compound	functional	remark	n-SBH [eV]	p-SBH [eV]
cubic BaMoO3(111)/rhombohedral In6WO12(0001) Schottky contact	r2SCAN+rVV10 with HSE06 band edges	this method failed a lab check: a barrier's change between two metals on one substrate	0.136	3.58